Computed values

diffusion of the pair of substitutional Mo and a vacancy on Si sites along the Σ11 (113)[1-10] symmetric tilt grain boundary in fluorite NiSi2 by GGA-PBEsol (remark: not checked against measurements; not relaxed in its magnetic state) => segregation energy from the same defect in bulk NiSi2 (negative if bound) -0.51 eV